DFT results

We ran r2SCAN meta-GGA on O8 P1 Sm2 V1 (C2/m) and found that its density is 5.29 g/cm³ and its energy above competing phases is 6 meV/atom.

We ran HSE06 hybrid DFT on B6 Ca1 Hg2 O12 (P-1) and found that its theoretical band gap is 4.65 eV.